RPBE//rev-vdW-DF2 gives MoOCl$_{4}$* dissociation to MoCl$_{4}$* + O* on CO/Mo(110) with 10.7 CO species/nm² (periodic surface cell of 1.12 square nanometres) (remark: it may split as it lands; a ligand has nearly left the adsorbed molecule; the layer rearranges into a higher form than its reference, and a lower one may exist; only an estimate, as no saddle converged) an E$_{TS}$ − E(separately adsorbed products) of 1.83 eV. RPBE//rev-vdW-DF2 gives Si$_{3}$H$_{8}$(ad) → SiH$_{3}$SiH$_{2}$SiH$_{2}$(ad) + H(ad) on Co/Si-terminated CoSi(100) precovered with CO at 3.4 × 10¹⁴ cm⁻² (periodic surface cell of 1.17 square nanometres) (remark: an adsorbate has partly split; the top lies below the separated reactants or products) an E$_{TS}$ − E(separately adsorbed products) of 0.58 eV. rev-vdW-DF2 predicts that the reaction SiH$_{2}$I$_{2}$* → SiH$_{2}$I* + I* on Ru/Si-terminated CsCl-type RuSi(110) with 6.2 CO per nm² preadsorbed (periodic surface cell of 0.97 square nanometres) (remark: this method missed its lab check on clean surfaces' barriers; the saddle has no imaginary mode on a rigid slab) has an E$_{TS}$ − E(separately adsorbed products) of 2.23 eV and a transition-state energy referenced to the vapor-phase reactant of 0.17 eV. RPBE//rev-vdW-DF2 predicts that the reaction SiH4* + Cl* → SiH3* + HCl* on Ni/Si-terminated NiSi(111) precovered with 6.9 Cl per nm² (1.16 nm² cell) (remark: the surface itself rearranges; DFT didn't follow the whole path) has an E$_{TS}$ − E(separately adsorbed products) of 1.53 eV. rev-vdW-DF2 predicts that the reaction Al(CH3)3* → Al(CH3)2* + CH3* on Al-terminated RuAl(100) precovered with 1.9 tmm per nm² (1.07 nm² cell, tmm: trimethylenemethane) (remark: this method missed its lab check on clean surfaces' barriers) has an E$_{TS}$ − E(separately adsorbed products) of 0.77 eV. rev-vdW-DF2 predicts that the reaction Si3H8* → SiH3SiH2* + SiH3* on Si-terminated C54-TiSi2(111) precovered with 5.9 I per nm² (1.36 nm² cell) (remark: this method missed its lab check on clean surfaces' barriers; the layer rearranges into a higher form than its reference, and a lower one may exist; the surface itself rearranges; the layer has a lower arrangement that the search missed) has an E$_{TS}$ − E(separately adsorbed products) of 1.56 eV. RPBE//rev-vdW-DF2 predicts that the elementary step SiH$_{3}$CH$_{3}$* → CH$_{3}$* + SiH$_{3}$* on the Si-terminated tetragonal WSi$_{2}$(112) slab bearing 4.0 N(CH$_{3}$)$_{2}$ species per nm² (periodic surface cell of 1.24 square nanometres) (remark: the barrier may be too low, as DFT didn't follow the whole path) has an E$_{TS}$ − E(separately adsorbed products) of 1.84 eV and a transition-state energy referenced to the vapor-phase reactant of 2.36 eV. r2SCAN+rVV10//rev-vdW-DF2 gives the cleavage of adsorbed Si$_{2}$H$_{6}$ into 2 surface-bound SiH$_{3}$ fragments on the (0001) surface of ruthenium already carrying 1.9 acetylacetonate groups per square nanometer (1.59 nm² cell, acac: acetylacetonate) (remark: the same calculation in rev-vdW-DF2 missed its lab check on clean surfaces' barriers; a bond is so stretched that an adsorbate may be little more than its pieces; the barrier may be too high, as the path starts above the reactants' lowest state; an earlier saddle may be higher) an E$_{TS}$ − E(separately adsorbed products) of 1.20 eV. r2SCAN+rVV10//rev-vdW-DF2 gives the reaction H2O2* → OOH* + H* on Rh(111) precovered with 3.0 PF3 per nm² (1.01 nm² cell) (remark: the same calculation in rev-vdW-DF2 missed its lab check on clean surfaces' barriers; an adsorbed state may be short-lived; only an estimate, as no saddle converged; the slab's lower magnetic state isn't used; further bonds break past the saddle) an E$_{TS}$ − E(separately adsorbed products) of 0.70 eV.